{"formula": "the reaction AlHCl* → AlH* + Cl* on Ru(0001)", "xc": "harmonic transition-state theory on RPBE//rev-vdW-DF2", "log10 of the rate constant of the forward reaction in s⁻¹ at 200 °C": 0.8, "log10 of the rate constant of the forward reaction in s⁻¹ at 300 °C": 2.7, "log10 of the rate constant of the forward reaction in s⁻¹ at 400 °C": 4.1, "log10 kb (s⁻¹ per site, unit coverages) at 300 °C": 9.7}
{"formula": "the reaction chain-C6* → CCCCC* + C* on Si-terminated CoSi2(111)", "case": "chain-C6: a chain of bare carbon atoms", "xc": "harmonic transition-state theory on rev-vdW-DF2", "remark": "this method missed its lab check on barriers; the surface itself rearranges", "log10 of the rate constant of the forward reaction in s⁻¹ at 200 °C": -0.1, "log10 of the rate constant of the forward reaction in s⁻¹ at 300 °C": 2.2, "log10 of the rate constant of the forward reaction in s⁻¹ at 400 °C": 3.9}
{"formula": "surface step CNH2(ads) → CNH(ads) + H(ads) on CsCl-structured RuSi(110) with mixed Ru/Si termination", "xc": "harmonic transition-state theory on RPBE//rev-vdW-DF2", "log10 of the rate constant of the forward reaction in s⁻¹ at 200 °C": 1.3, "log10 of the rate constant of the forward reaction in s⁻¹ at 300 °C": 3.5, "log10 of the rate constant of the forward reaction in s⁻¹ at 400 °C": 5.0, "log10 kb (s⁻¹ per site, unit coverages) at 300 °C": -1.2}
{"formula": "MoO2(NH3)Cl* → MoO2(NH3)* + Cl* on the Mo/N-terminated β-Mo2N(001) surface", "xc": "harmonic transition-state theory on optB88-vdW//rev-vdW-DF2", "remark": "the same calculation in rev-vdW-DF2 missed its lab check on barriers; the barrier may be too low, as DFT didn't follow the whole path", "log10 of the rate constant of the forward reaction in s⁻¹ at 200 °C": 8.2, "log10 of the rate constant of the forward reaction in s⁻¹ at 300 °C": 9.0, "log10 of the rate constant of the forward reaction in s⁻¹ at 400 °C": 9.6, "log10 kb (s⁻¹ per site, unit coverages) at 300 °C": 5.8}
{"formula": "bond scission in SiHI2* yielding SiI2* + H* on hexagonal MoSi2(10-11) terminated by Si atoms", "xc": "harmonic transition-state theory on rev-vdW-DF2", "remark": "this method missed its lab check on barriers; the surface itself rearranges; an adsorbate has partly split; the saddle has no imaginary mode on a rigid slab; the barrier may be too low, as DFT didn't follow the whole path", "log10 of the rate constant of the forward reaction in s⁻¹ at 200 °C": 11.7, "log10 of the rate constant of the forward reaction in s⁻¹ at 300 °C": 11.8, "log10 of the rate constant of the forward reaction in s⁻¹ at 400 °C": 12.0}
{"formula": "*Al(CH3)2Cl + *CuCl → *Al(CH3)2Cl2 + *Cu on Al-terminated θ-phase CuAl2(001)", "xc": "harmonic transition-state theory on rev-vdW-DF2", "remark": "this method missed its lab check on barriers; further bonds break past the saddle", "log10 of the forward rate constant in s⁻¹ at 200 °C, per site at unit coverages": 6.3, "log10 of the forward rate constant in s⁻¹ at 300 °C, per site at unit coverages": 7.3, "log10 of the forward rate constant in s⁻¹ at 400 °C, per site at unit coverages": 8.0}
{"formula": "reaction MoO2(CH3)Cl* + H* → MoO2Cl* + CH4* on the Mo(110) surface", "xc": "harmonic transition-state theory on rev-vdW-DF2", "remark": "this method missed its lab check on barriers; the saddle is only one stage's, and another may be higher; DFT didn't follow the whole path", "log10 of the forward rate constant in s⁻¹ at 200 °C, per site at unit coverages": 3.2, "log10 of the forward rate constant in s⁻¹ at 300 °C, per site at unit coverages": 5.0, "log10 of the forward rate constant in s⁻¹ at 400 °C, per site at unit coverages": 6.4, "log10 kb (s⁻¹ per site, unit coverages) at 300 °C": 5.9}
{"formula": "the reaction Al(CH3)3* → Al(CH3)2* + CH3* on Al/Ni-terminated NiAl(110) precovered with 7.5 Cl per nm²", "case": "0.94 nm² cell", "xc": "harmonic transition-state theory on RPBE//rev-vdW-DF2", "remark": "the reactant is unbound in this method, so this means little", "log10 of the rate constant of the forward reaction in s⁻¹ at 200 °C": -3.9, "log10 of the rate constant of the forward reaction in s⁻¹ at 300 °C": -1.5, "log10 of the rate constant of the forward reaction in s⁻¹ at 400 °C": 0.3}
{"formula": "the reaction cyclo[C(CH2CH3)(SiH3)CHCHCHCH]* → (EtCp)* + SiH3* on Ni/Si-terminated NiSi(111)", "xc": "harmonic transition-state theory on RPBE//rev-vdW-DF2", "remark": "a much lower path may exist; only an estimate, as no saddle converged", "log10 of the rate constant of the forward reaction in s⁻¹ at 200 °C": 7.0, "log10 of the rate constant of the forward reaction in s⁻¹ at 300 °C": 8.5, "log10 of the rate constant of the forward reaction in s⁻¹ at 400 °C": 9.6, "log10 kb (s⁻¹ per site, unit coverages) at 300 °C": -4.1, "log10 of the reactive sticking coefficient at 300 °C": -10.2}
{"formula": "reaction Rh(chd)* + O* → Rh(cyclo[CH2CHCHCHCHCH])* + OH* on Rh(111)", "case": "chd: 1,3-cyclohexadiene", "xc": "harmonic transition-state theory on r2SCAN+rVV10//rev-vdW-DF2", "remark": "the same calculation in rev-vdW-DF2 missed its lab check on barriers; the slab's lower magnetic state isn't used", "log10 of the forward rate constant in s⁻¹ at 200 °C, per site at unit coverages": 3.3, "log10 of the forward rate constant in s⁻¹ at 300 °C, per site at unit coverages": 5.0, "log10 of the forward rate constant in s⁻¹ at 400 °C, per site at unit coverages": 6.2, "log10 kb (s⁻¹ per site, unit coverages) at 300 °C": 1.9}
{"formula": "the reaction MoOBr* → MoO* + Br* on Si-terminated Mo3Si(110)", "xc": "harmonic transition-state theory on optB88-vdW//rev-vdW-DF2", "remark": "the same calculation in rev-vdW-DF2 missed its lab check on barriers", "log10 of the rate constant of the forward reaction in s⁻¹ at 200 °C": 5.9, "log10 of the rate constant of the forward reaction in s⁻¹ at 300 °C": 7.0, "log10 of the rate constant of the forward reaction in s⁻¹ at 400 °C": 7.8, "log10 kb (s⁻¹ per site, unit coverages) at 300 °C": 11.9}
{"formula": "surface reaction CoH(PF3)4_ads → CoH(PF3)3_ads + PF3_ads at the Al/Co-terminated (110) surface of CoAl", "xc": "harmonic transition-state theory on optB88-vdW//rev-vdW-DF2", "remark": "the same calculation in rev-vdW-DF2 missed its lab check on barriers; only an estimate, as no saddle converged; a reactant or product has no intact minimum; further bonds break past the saddle", "log10 of the rate constant of the forward reaction in s⁻¹ at 200 °C": 1.0, "log10 of the rate constant of the forward reaction in s⁻¹ at 300 °C": 3.1, "log10 of the rate constant of the forward reaction in s⁻¹ at 400 °C": 4.6, "log10 of the reactive sticking coefficient at 300 °C": -8.6}
{"formula": "the reaction SiH3OC(CH3)(CHC(CH3)(O))* → acac* + SiH3* on Ir(111)", "case": "acac: acetylacetonate", "xc": "harmonic transition-state theory on r2SCAN+rVV10//rev-vdW-DF2", "remark": "the same calculation in rev-vdW-DF2 missed its lab check on barriers; a lower, chelated state may have been missed; the path may rise further; the barrier may be far too high, as the path may not begin at the reactant's lowest pose; it probably has a faster way to split; only an estimate, as no saddle converged; further bonds break past the saddle", "log10 of the rate constant of the forward reaction in s⁻¹ at 200 °C": 4.2, "log10 of the rate constant of the forward reaction in s⁻¹ at 300 °C": 5.8, "log10 of the rate constant of the forward reaction in s⁻¹ at 400 °C": 7.0}
{"formula": "reaction CH3C(CH2)CH2* → tmm* + H* on N-terminated ε-TaN(10-11)", "case": "tmm: trimethylenemethane", "xc": "harmonic transition-state theory on optB88-vdW//rev-vdW-DF2", "remark": "the same calculation in rev-vdW-DF2 missed its lab check on barriers", "log10 of the rate constant of the forward reaction in s⁻¹ at 200 °C": 7.1, "log10 of the rate constant of the forward reaction in s⁻¹ at 300 °C": 8.2, "log10 of the rate constant of the forward reaction in s⁻¹ at 400 °C": 8.9, "log10 kb (s⁻¹ per site, unit coverages) at 300 °C": 0.1}
{"formula": "dissociation of adsorbed ScCl2 to adsorbed ScCl and Cl on Sc/Si-terminated ScSi(010) (unit cell with c < a < b)", "xc": "harmonic transition-state theory on rev-vdW-DF2", "remark": "this method missed its lab check on barriers; the program warned about an electronic state; no saddle was found on the path", "log10 of the rate constant of the forward reaction in s⁻¹ at 200 °C": 3.4, "log10 of the rate constant of the forward reaction in s⁻¹ at 300 °C": 5.2, "log10 of the rate constant of the forward reaction in s⁻¹ at 400 °C": 6.4, "log10 kb (s⁻¹ per site, unit coverages) at 300 °C": 12.1}
{"formula": "elementary step *SiHCl2 → *SiCl2 + *H on the Si/Ti-terminated (131) facet of TiSi2 (C54 structure, a < b < c)", "xc": "harmonic transition-state theory on optB88-vdW//rev-vdW-DF2", "remark": "the same calculation in rev-vdW-DF2 missed its lab check on barriers; the barrier may be too low, as DFT didn't follow the whole path", "log10 of the rate constant of the forward reaction in s⁻¹ at 200 °C": 6.0, "log10 of the rate constant of the forward reaction in s⁻¹ at 300 °C": 7.3, "log10 of the rate constant of the forward reaction in s⁻¹ at 400 °C": 8.2, "log10 kb (s⁻¹ per site, unit coverages) at 300 °C": 4.9}